DFT results

Sc2IBr3 [No. 12] | r2SCAN+rVV10 shifted to the HSE06 gap | computed blueshift of the absorption onset from the bandgap 0.01 eV | optical absorption edge at 10 μm⁻¹ (direct transitions only) 0.89 eV | α_direct at λ = 589 nm 17 per μm | ideal solar cell efficiency η (thickness L = 0.5 μm, direct absorption) 19.8 %
Fr2Ni3Se4 (francium nickel selenide) [No. 69] | r2SCAN+rVV10 shifted to the HSE06 gap | computed blueshift of the absorption onset from the bandgap 0.49 eV | optical absorption edge at 10 μm⁻¹ (direct transitions only) 2.70 eV | α_direct at λ = 589 nm 0.00 per μm | ideal solar cell efficiency η (thickness L = 0.5 μm, direct absorption) 10.6 %
Ac2SnAt2 [No. 166] | r2SCAN shifted to the HSE06 gap with spin–orbit coupling | computed blueshift of the absorption onset from the bandgap 0.22 eV | optical absorption edge at 10 μm⁻¹ (direct transitions only) 0.83 eV | α_direct at λ = 589 nm 21 per μm | ideal solar cell efficiency η (thickness L = 0.5 μm, direct absorption) 13.2 %
TiVO4 (titanium vanadium oxide) [No. 1] | r2SCAN+U shifted to the HSE06 gap | computed blueshift of the absorption onset from the bandgap 0.07 eV | optical absorption edge at 10 μm⁻¹ (direct transitions only) 2.78 eV | α_direct at λ = 589 nm 0.00 per μm | ideal solar cell efficiency η (thickness L = 0.5 μm, direct absorption) 15.9 %
TlMnPuSe3 (thallium manganese plutonium selenide) [No. 63] | r2SCAN+rVV10 shifted to the HSE06 gap | computed blueshift of the absorption onset from the bandgap 0.15 eV | optical absorption edge at 10 μm⁻¹ (direct transitions only) 3.49 eV | α_direct at λ = 589 nm 0.00 per μm | ideal solar cell efficiency η (thickness L = 0.5 μm, direct absorption) 9.9 %
AuScSnSeS2 [Cmcm] | r2SCAN shifted to the HSE06 gap | computed blueshift of the absorption onset from the bandgap 1.03 eV | optical absorption edge at 10 μm⁻¹ (direct transitions only) 1.90 eV | α_direct at λ = 589 nm 24 per μm | ideal solar cell efficiency η (thickness L = 0.5 μm, direct absorption) 8.3 %
K2TeBr4 [No. 139] | r2SCAN+rVV10 shifted to the HSE06 gap | computed blueshift of the absorption onset from the bandgap 0.26 eV | optical absorption edge at 10 μm⁻¹ (direct transitions only) 3.96 eV | α_direct at λ = 589 nm 0.00 per μm | ideal solar cell efficiency η (thickness L = 0.5 μm, direct absorption) 5.3 %
Sr2YMnS5 [Cmc21] | r2SCAN shifted to the HSE06 gap | computed blueshift of the absorption onset from the bandgap 0.11 eV | optical absorption edge at 10 μm⁻¹ (direct transitions only) 1.01 eV | α_direct at λ = 589 nm 12 per μm | ideal solar cell efficiency η (thickness L = 0.5 μm, direct absorption) 25.4 %
CuAs2Cl [No. 160] | r2SCAN+rVV10 shifted to the HSE06 gap | computed blueshift of the absorption onset from the bandgap 0.73 eV | optical absorption edge at 10 μm⁻¹ (direct transitions only) 1.80 eV | α_direct at λ = 589 nm 16 per μm | ideal solar cell efficiency η (thickness L = 0.5 μm, direct absorption) 13.7 %
BaAg3F6 (barium silver fluoride) [No. 65] | r2SCAN shifted to the HSE06 gap | computed blueshift of the absorption onset from the bandgap 0.00 eV | optical absorption edge at 10 μm⁻¹ (direct transitions only) 1.46 eV | α_direct at λ = 589 nm 5.1 per μm | ideal solar cell efficiency η (thickness L = 0.5 μm, direct absorption) 31.3 %
OsSi4As4 [No. 1] | r2SCAN shifted to the HSE06 gap | computed blueshift of the absorption onset from the bandgap 0.40 eV | optical absorption edge at 10 μm⁻¹ (direct transitions only) 2.73 eV | α_direct at λ = 589 nm 0.00 per μm | ideal solar cell efficiency η (thickness L = 0.5 μm, direct absorption) 12.1 %
NaAcOsO6 (sodium actinium osmium oxide) [No. 149] | r2SCAN shifted to the HSE06 gap | computed blueshift of the absorption onset from the bandgap 0.21 eV | optical absorption edge at 10 μm⁻¹ (direct transitions only) 2.67 eV | α_direct at λ = 589 nm 0.00 per μm | ideal solar cell efficiency η (thickness L = 0.5 μm, direct absorption) 13.3 %